Computed values

Ir₄Ta₂ScYSb₂P₂ in Pm
functional: HSE06
enthalpy of mixing ΔH_mix from the Pm end members YScTa₂Ir₄Sb₄ and YScTa₂Ir₄P₄: 41.01 meV atom⁻¹

CuSr₂Ba in R3m, substitutional La on the Sr site (LaSr) (site 2 of 2), site fraction 1/14
functional: HSE06
DOS near EF (about ±0.4 eV): 0.921 states/eV per atom

Ni3CuAl2 in P4/mmm
functional: WC
remark: doubtful: the average over energy may be far from the value at the Fermi level itself, and can even change the other way
DOS near EF (about ±0.4 eV): 0.473 states/eV per atom

NbO-type WN, substitutional C on the N site (CN), site fraction 1/12
functional: HSE06
ΔE_sub: 2.20 eV

In₂Ti₃ in R3̄m
functional: r2SCAN
magnetic moment: 0.33 Bohr magnetons per atom

PdNbGe in Pnma
functional: HSEsol
V/N: 15.4 Å3/atom

AlGaAg₂O₄ in I4̄, substitutional Si on the Ga site (SiGa), site fraction 1/4
functional: MACE-MPA-0 (machine-learned potential)
ΔE_sub: -2.98 eV

Ir₄La₂Ge₃Si in C222, substitutional Ga on the Ge site (GaGe) (4-fold site), site fraction 1/9
functional: PBEsol
DOS near EF (about ±0.4 eV): 0.546 states/eV per atom

Al₈Cu, (100) surface slab, parent-cubic {110} orientation, thickness of about 8 Å, with replacement of the outermost aluminum by cobalt
functional: r2SCAN
remark: doubtful
work function Φ: 4.59 eV

Ag₃PSe₄ in Pmn2₁, substitutional Ti on the P site (TiP), site fraction 1/4
functional: r2SCAN
ΔE_sub: -2.51 eV

SnFe₂U₂ in P4/mbm, substitutional In on the Sn site (InSn), with 16.7% indium
functional: r2SCAN+SOC
remark: doubtful: the average over energy may be far from the value at the Fermi level itself, and can even change the other way
DOS near EF (about ±0.4 eV): 1.350 states/eV per atom

BiCuO₃, (001) surface slab, ≈13-Å-thick layer with the outermost Bi substituted by P, indices in the ordered crystal's lattice basis
functional: PBEsol
⟨dNN⟩: 1.824 angstrom
height difference Δz between the highest and lowest atoms: 11.18 angstrom
nearest-neighbour distance from a substitution site to the rest of the slab: 1.605 angstrom